{"formula": "4H-SiC", "sg": "P6_3mc", "case": "Zn_Si defect (site 2 of 2), 1 in 16", "xc": "r2SCAN meta-GGA", "substitution energy [eV]": 4.3}
{"formula": "KScTi2O6", "sg": "C2/c", "case": "(001) surface, 5.9 Å film", "xc": "DFT (PBEsol)", "ionization energy [eV]": 5.8}
{"formula": "MoNCl3", "sg": "P-1", "case": "nanosheet, 2 layers", "xc": "HISS", "ionization energy [eV]": 9.2}
{"formula": "Cr3B2", "sg": "P4/mbm", "xc": "DFT (PBEsol)", "remark": "without LO-TO splitting", "top optical phonon [cm-1]": 778}
{"formula": "Nb10MoW", "sg": "C2/m", "xc": "vdW-DF3-opt2", "calculated band gap [eV]": 0.0}
{"formula": "FeNi5Ga2", "sg": "I4/mmm", "case": "(100) surface, 5.5 Å film", "xc": "HSE06 hybrid DFT", "remark": "doubtful: it includes the strain energy of another functional's geometry", "surface energy [J/m2]": 1.6}
{"formula": "MnPt2Al", "sg": "P4/mmm", "case": "(110) surface, 4.0 Å film", "xc": "DFT (PBEsol)", "remark": "not the ground state", "surface energy [J/m2]": 1.9}
{"formula": "RbH3O2", "sg": "Cmc2_1", "case": "Cs_Rb defect, 1 in 6", "xc": "HSE06 hybrid DFT", "lattice constant a [Å]": 4.235, "lattice constant b [Å]": 11.34, "lattice constant c [Å]": 6.091, "mean distance from the doped site to its 22 nearest neighbours [Å]": 3.232, "change in volume per atom [%]": 2.396}